[CCSD(T)//ωB97X-D3(BJ)] electron ionization of gaseous SnF(OH)₃ with neutral loss of SnF(OH)₂ to leave OH⁺ and 2 free electrons (remark: not checked against measurements): thermodynamic threshold energy at 0 K = 16.77 eV
[ωB97M-V//ωB97X-D3(BJ)] gas-phase dissociative electron attachment e⁻ + InH(OEt) → InH⁻ + OEt (remark: not checked against measurements; a structure keeps a stray imaginary mode): thermodynamic threshold energy at 0 K = 1.49 eV
[B2GP-PLYP-D3(BJ)//ωB97X-D3(BJ)] O-loss channel forming SbO⁻ in DEA to gaseous SbO₂ (remark: not checked against measurements): thermodynamic threshold energy at 0 K = 1.47 eV
[PBE0-D3(BJ)//ωB97X-D3(BJ)] gas-phase dissociative electron attachment e⁻ + ZrMe4 → ZrMe3 + CH3⁻ (remark: not checked against measurements): thermodynamic threshold energy at 0 K = 3.19 eV